First-principles data

| formula | space group | method | remark | result |
|---|---|---|---|---|
| trigonal Mg$_{2}$O$_{3}$Sr | P-3m1 | mBEEF | - | hole mass (harmonic mean over directions) 0.918 m_e |
| Cs2SnH6 | P-3m1 | PBEsol | doubtful | hole mass (harmonic mean over directions) 0.979 m_e |
| Fr2Ag3I2Br3 | C2/m | HSE06 | doubtful | hole mass (harmonic mean over directions) 5.829 m_e |
| tetragonal ordered Mg$_{0.5}$Hg$_{0.5}$SnP$_{2}$ | I-4 | r2SCAN | - | hole mass (harmonic mean over directions) 0.239 m_e; highest zone-centre vibration of the computed cell 365.3 cm⁻¹ |